Calculated properties

Compound, Symmetry, Functional, Result
Ag6Ga, R-3, DFT-r2SCAN, optical absorption per unit volume of a small spherical particle in water between 400 and 700 nm 27 μm²/μm³; optical absorption per unit volume of a small spherical particle in water between 700 and 1350 nm 1.3 μm²/μm³
Sc6MnGa5, Immm, DFT-r2SCAN, density of electronic states at εF 0.67 per eV per atom